Simulation summary

| crystal | system | functional | remark | lower limit of log10 of the uptake rate on Cu(111) over that on SiO2 (150 °C) | upper limit of log10 of the uptake rate on Cu(111) over that on SiO2 (150 °C) |
|---|---|---|---|---|---|
| bare Cu(111) vs. a-SiO2 (4.1 OH/nm²) | initial uptake of dichlorobis(cyclopentadienyl)hafnium after the inhibitor acetic acid (100 Pa; a full layer wherever it stays), 10 Pa precursor partial pressure | transition-state theory on optB88-vdW//r2SCAN+rVV10 (no better than guessing on published processes) | r2SCAN+rVV10 missed its lab check on sticking probabilities; first steps on ideal surfaces, not a film's selectivity; one patch of a glass that a learned potential made; the limits are for a further step that takes 1 s or no time; the reference surface relaxed to a lower form; the slab has a lower form; this approach missed its lab check on selectivity; uptake on Cu(111) is rough; uptake on SiO2 is rough | -2.3 | 14.5 |